Simulation summary

Within vdW-DF-C09, MoZrN2 (P4/mmm) is found to have an electronic DOS in a window of about ±0.2 eV centered on the Fermi energy of 0.663 states/eV per atom and a mean Fermi velocity ⟨vF⟩ of 5.006 10⁵ m/s.
IrAg (Cmmm) was studied in DFT (PBE), where its electronic DOS in a window of about ±0.2 eV centered on the Fermi energy equals 1.012 states/eV per atom and its mean Fermi velocity ⟨vF⟩ equals 4.056 10⁵ m/s.